Computed values

With GGA-PBEsol, we obtain for the (0001) surface of A7 antimony (t_film = 14.7 Å) a mean nearest-neighbour (NN) spacing of 2.924 Å, a distance between the top and bottom atomic planes of the slab of 12.64 Å and a closest atom–atom distance of 2.923 Å.

With r²SCAN, we obtain for alpha′-FeCo a magnetic moment of 2.4 μB/atom. Measurements on FeCo (Pm-3m) find a saturation moment per atom of 2.4 μB (nearly complete atomic order).